Calculated properties

We ran HSE on interstitial Ta in diamond cubic Si [Fd-3m] (charge +2, spin 3/2, about Td symmetry) (remark: sensitive to the k-mesh) and found that its total net spin on silicon atoms is 1.86 electrons and its total net spin on tantalum atoms is 1.14 electrons.

When the transition state in the aqueous cleavage of the Ge-H bond of Ge(GeH3)2(SiH3)-H (a cluster model of SiGe) by water (3 further explicit waters, in pure water, direct path with no adduct; at this point: Ge-O forms, Ge-H breaks and 4 H transfers) is calculated with ωB97M-V/SMD//B3LYP-D4, the Wiberg bond order between the central Ge and the leaving H is 0.52, the net atomic charge of the germanium centre from intrinsic atomic orbitals is 0.20 e, the charge of the departing H atom in the intrinsic atomic orbital basis is -0.30 e and the WBI of the forming Ge–O bond is 0.35.

When a substitutional Cr impurity at the Si site in β-silicon nitride (charge -2, spin 2, about Cs symmetry, nucleus: Si with 4 N at 1.66 to 1.75 Å, 3.01 Å from the atom with the most spin, mean of 2 alike) is calculated with r2SCAN on HSE06 geometries (remark: the isotropic part lacks core polarization), the isotropic hyperfine interaction with the ²⁹Si nucleus is -8.35 MHz and the anisotropic HF interaction constant b for ²⁹Si (defined by A∥ = a + 2b) is -0.58 MHz.

We ran LAK on r2SCAN geometries on a Zn atom (bonded to 4 O; to 5 O without the defect; 3.12 Å from the defect) at an O vacancy (charge +2; the missing O was bonded to 2 In and 1 Ga; nearest metals In at 2.5 Å, Ga at 3.0 Å, In at 3.0 Å, Zn at 3.1 Å and In at 3.3 Å) in underdense amorphous InGaZnO₄ of density 5.53 g/cm³ (remark: such values missed their lab check; a learned potential made the glass) and found that its ⁶⁷Zn NQCC (C_Q) is 25.8 MHz.